DFT results

Calculations on Si hopping along Si⁴⁺-O-Si⁴⁺ in amorphous SiO2 with an oxygen vacancy (across 47: Si-O-Si 167°) with PET-MAD (a learned potential) yield a formation energy relative to the atom in crystalline Si of 3.68 eV and an energy change in the hop of -0.255 eV.